Calculated properties

We ran LDA on BaCaSnSb2 in #5 (remark: doubtful: it includes the strain energy of another functional's geometry) and found that its energy relative to the composition-weighted average of Ba2SnSb2 and Ca2SnSb2 in their Immm forms is 37.74 meV atom⁻¹.